trigonal PbZn5SeTe5 (space group P3m1, trigonal), same cell size and shape as CdZn5SeTe5 / DFT (PBEsol) / calculated minimum direct band gap: 0.383 eV